According to DD-RSH-CAM, an Ag-on-Y substitution in β-YF3 (remark: this charge state isn't settled) has a closest silver–fluorine distance, charge state -1 of 2.12 angstrom, a silver displacement from the lattice site in the -1 charge state of 0.48 angstrom, a closest silver–fluorine distance, charge state -2 of 2.44 angstrom, a silver displacement from the lattice site in the -2 charge state of 0.09 angstrom, a closest silver–fluorine distance, charge state -4 of 2.42 angstrom and a silver displacement from the lattice site in the -4 charge state of 0.90 angstrom.